Calculated properties

bare cubic TaN(100), distorted versus amorphous SiO2 with 4.1 OH per nm², initial uptake of HfI4 with no inhibitor, precursor gas at 10 Pa
functional: transition-state theory on optB88-vdW//r²SCAN+rVV10 (no better than guessing on published processes)
remark: r2SCAN+rVV10 missed its lab check on sticking probabilities; first steps on ideal surfaces, not a film's selectivity; one patch of a glass that a learned potential made; the reference surface relaxed to a lower form; the slab has a lower form; this approach missed its lab check on selectivity; uptake on TaN(100) may be too high
orders of magnitude in uptake-rate ratio, TaN(100) over SiO2, at 150 °C: 0.0
orders of magnitude in uptake-rate ratio, TaN(100) over SiO2, at 250 °C: 0.0
orders of magnitude in uptake-rate ratio, TaN(100) over SiO2, at 350 °C: 0.0